Q: What does DFT-HSE06 give for YAG (yttrium aluminium garnet) [Ia3̄d]?
A: The net magnetic moment μ is 0.00 Bohr magnetons per atom.

Task: estimate the DFT-r2SCAN result for orthorhombic zinc indate [Imma].
Answer: bulk modulus B0 164 GPa

Q: What does r2SCAN+U give for monoclinic molybdenum tris(metaphosphate) [Cc] (remark: the magnetic order is undecided)?
A: The net magnetic moment μ is 0.00 Bohr magnetons per atom.

Q: What does DFT-HSE06 give for NaSrBr3 [R-3]?
A: The theoretical bandgap is 5.68 eV.

Task: estimate the DFT-HSE06 result for orthorhombic LiCrVO₄ [Imma].
Answer: theoretical Eg^dir 2.72 eV, crystal density 4.13 g cm⁻³ and signed distance to the hull of all other phases (positive above) 11 meV atom⁻¹

Q: What does DFT-r2SCAN give for orthorhombic Y₃Ni₂Zn₉ [Immm]?
A: The shear modulus G is 34 GPa and the modulus of elasticity in tension is 90 GPa.

Q: What does DFT-r2SCAN give for a rhombohedral Lu₂FeAl₃(022̄1) slab [R3̄m]?
A: The specific surface energy is 1.54 J/m².

Q: What does DFT-HSE06 give for Li3P11 [R3]?
A: The theoretical Eg^dir is 2.63 eV.

Task: estimate the DFT-r2SCAN result for a ZnSc₂O₄ spinel(310) slab.
Answer: specific surface energy 1.48 J/m²

Task: estimate the DFT-r2SCAN result for La3Zn2Ge2 [Immm].
Answer: cell volume per atom 25.5 A^3/atom

Q: What does DFT-r2SCAN give for chalcopyrite zinc tin diphosphide [I4̄2d]?
A: The crystal density is 4.52 g cm⁻³, the signed distance to the hull of all other phases (positive above) is -26 meV atom⁻¹ and the crystal binding energy relative to isolated atoms is 3.15 eV atom⁻¹.
In experiments on it, the density is 4.527 g/cm³ (chalcopyrite, X-ray).

Task: estimate the DFT-r2SCAN result for cubic PdSi₂ [Fm3̄m].
Answer: ΔHf -0.14 eV atom⁻¹

Task: estimate the DFT-r2SCAN result for cubic zinc selenate [F4̄3m].
Answer: shear modulus G 7 GPa and modulus of elasticity in tension 21 GPa

Q: What does derived from the RPA on formation and cohesion (on r2SCAN's orbitals) give for AlSbO4 [Cmmm]?
A: The random-phase approximation (RPA) formation energy E_f normalized per O atom is -3.54 eV.

Task: estimate the DFT-HSE06 result for orthorhombic Pb₅Bi₂S₈ [Cmcm].
Answer: theoretical Eg^dir 0.96 eV and theoretical fundamental gap including spin–orbit effects 0.37 eV

Task: estimate the r2SCAN+rVV10 result for the (310) surface of Cs2Pb2O3 [I213].
Answer: specific surface energy 0.44 J/m²

Task: estimate the DFT-r2SCAN result for the (131) surface of Na13Pb2 [P-1].
Answer: workfunction 2.68 eV

Task: estimate the DFT-r2SCAN result for a hexagonal ZrTi₂(101̄1) slab [P6/mmm].
Answer: specific surface energy 1.84 J/m²

Q: What does AFQMC on cohesion (with the RPA's size correction) give for Sr2AlNbO6 [Fm-3m]?
A: The AFQMC cohesive energy is 6.385 eV atom⁻¹ and the correlation share of E_coh is 36 %.

Q: What does DFT-HSE06 give for monoclinic SrAg₂MnV₂O₈ [C2/c]?
A: The theoretical bandgap is 3.04 eV.

Q: What does DFT-r2SCAN give for hexagonal strontium hexagallate [P6₃mc]?
A: The shear modulus G is 83 GPa and the modulus of elasticity in tension is 217 GPa.

Task: estimate the DFT-r2SCAN result for orthorhombic DyThNi₄ [Pmmm] (remark: 4f moments left out; the magnetic order is undecided).
Answer: net magnetic moment μ 0.00 Bohr magnetons per atom

Task: estimate the derived from the RPA on the spins' coupling (on r2SCAN+U's orbitals) result for orthorhombic iron(III) oxychloride [Pmmn].
Answer: ΔE_RPA = E(FM) − E(lowest antiparallel order) 108 meV per magnetic atom

Task: estimate the DFT-HSE06 result for orthorhombic BaTeS₃ [Pnma].
Answer: theoretical bandgap 2.71 eV